First-principles data

crystal & symmetry & system & functional & remark & result \\
\hline
monoclinic HfO2 & P21/c & Se on O's site, on the O site with 3 Hf neighbours at a mean 2.08 Å, net spin 0 μB at charge +6 and 1 μB at charge +5, in a metastable form at charge +5 & r²SCAN & it has rearranged away from the named sites; one charge is never the lowest (negative U); an unsure charge correction; the host also self-traps holes; such energies were too low in their lab check & E$_{abs}$ for hole photoemission to the valence band from q = +6 (vertical) 2.38 eV \\
nickel monosilicide & #62 & random substitution of silicon by germanium, 12% of Si sites, equivalent to 6.2 per 100 total lattice sites & r2SCAN on PBEsol geometries & - & approx. Ni share of PDOS(E$_F$) 80 %; approx. Si share of PDOS(E$_F$) 17 %; approx. Ge share of PDOS(E$_F$) 4 % \\
tungsten disilicide & #139 & C11b structure, (110)[1-11] shear, all other stress components relaxed & r²SCAN & - & E$_{strain}$ at shear strain γ = 1.4% 1.7 meV/atom; E$_{strain}$ at shear strain γ = 3.5% 10.5 meV/atom; E$_{strain}$ at shear strain γ = 7% 41.3 meV/atom; E$_{strain}$ at shear strain γ = 10.5% 90.7 meV/atom; E$_{strain}$ at shear strain γ = 14% 155.6 meV/atom; E$_{strain}$ at shear strain γ = 17.5% 232.1 meV/atom \\
clean Pt(111) & - & one impact of a neutral 14.3 eV Xe atom, incident angle 45° (0° = normal), undeflected path 0.97 Å from one Pt and 1.34 Å from a second, both in the topmost layer, sample at 0 K, frame with the highest force on the projectile & RPBE on r2SCAN geometries & not checked against measurements; one trajectory, not a mean & potential energy referenced to the undisturbed surface and a distant projectile 7.42 eV \\